DFT results

Task: estimate the HSE06 + one-dimensional multiphonon theory result for In on Al's site in α-Al2O3 in R-3c (net spin 0 μB at charge 0 and 1 μB at charge -1) (remark: one charge is never the lowest (negative U); from an extrapolated curve; such values missed their lab check badly, and real capture can be far faster).
Answer: direct multiphonon capture cross-section at 300 K (electron capture at charge 0) 5.7e-15 cm², direct multiphonon capture cross-section at 150 K (electron capture at charge 0) 2.7e-15 cm², direct multiphonon capture cross-section at 450 K (electron capture at charge 0) 9.7e-15 cm², direct multiphonon capture coefficient at 300 K (electron capture at charge 0) 1.1e-07 cm³/s and activation energy of the capture cross-section near 300 K (electron capture at charge 0) 0.04 eV

Q: What does DD-r2SCAN give for P on Si's site next to a vacancy of Si in α-quartz SiO2 in P3221 (net spin 1 μB at charge 0 and 0 μB at charge -1, in a metastable form at charge -1) (remark: such values missed their lab check)?
A: The relaxation energy (charge 0, from the geometry of charge -1) is 2.23 eV and the relaxation energy (charge -1, from the geometry of charge 0) is 2.36 eV.

Q: What does LC-ωPBE give for a Si dangling bond (backed by three O) near the interface of nitrided SiO2 on Si0.75Ge0.25(110) strained to Si (6.1 Å into the amorphous SiO2 from interface 1, total charge 0, reaction: Si• + H2O → Si-OH + H) (remark: one path at one site in one model; the bonds that change differ from those named; only one step of a longer route, starting from an intermediate; not checked against measurements)?
A: The energy of the transition state relative to the neutral dangling bond alone and H2O in the gas is 0.61 eV.

Q: What does r2SCAN-D4//ωB97X-D3(BJ) give for the metathesis reaction WBr5 + SiH2Cl2 → WHBr4 + SiHBrCl2 in the gas phase (remark: not checked against measurements; strong spin-orbit coupling is left out)?
A: The reaction enthalpy at 298 K is -8.1 kJ/mol.

Q: What does HSE06 on r2SCAN geometries give for an In atom (bonded to 5 O; 2.70 Å from the defect) at an O vacancy (charge +2; the missing O was bonded to 4 In; nearest metals In at 2.1 Å, In at 2.2 Å, In at 2.5 Å, In at 2.7 Å and In at 3.0 Å) in amorphous In-Ga-Zn oxide (In:Ga:Zn = 10:1:1) (remark: such values missed their lab check, which had only other elements; a learned potential made the glass; includes a lasting rearrangement of the glass)?
A: The quadrupole coupling C_Q of ¹¹⁵In is 165 MHz.

Q: What does PBEsol with a finer k-mesh on r2SCAN+rVV10 geometries give for a capacitor at V = 0 (film: wurtzite Al0.67Sc0.33N (0001), both electrodes: TiN (111) with Ti termination) (8 cation planes thick, ordered alloy with zigzag chains of the rarer cation, rock-salt TiN strained to fit the film, abrupt single-domain model, with 1/3 N removed and 1/3 O added for each outermost cation at its top interface, polarized away from the top interface) (remark: not checked against measurements; the electrode is strained by up to 5.6%; includes any change in the interface's reconstruction)?
A: The energy change from the stoichiometric interface (relative to N2 and O2 at 0 K, uncorrected) is -1.91 eV per N replaced.

Task: estimate the r2SCAN+rVV10 on rev-vdW-DF2 geometries result for an ordered monolayer of the amine C6H7N (R-NH2 → RNH2*, R = phenyl) on adsorbate-free rutile-type TiO2(110) (2.61 molecules per nm², 1 per cell) (remark: this kind of calculation missed its lab check; sensitive to the slab's thickness; such changes were mostly too negative).
Answer: change in work function on coating (the step in the vacuum level, with no band bending) -1.45 eV

Task: estimate the TASK result for interstitial oxygen close to the interface between HfO2 and GaN(0001) (3.5 Å into the amorphous HfO2 from interface 1, the Ga face, (0001), of GaN against HfO2, bonded to 3 Hf + 1 O at charge 0, bonded to 4 Hf at charge -2) (remark: one site in one model; shallow levels aren't counted; includes a wider rearrangement of the stack).
Answer: stable charge with the Fermi level at the VBM of GaN 0.00 e and stable charge with the Fermi level at the CBM of GaN -2 e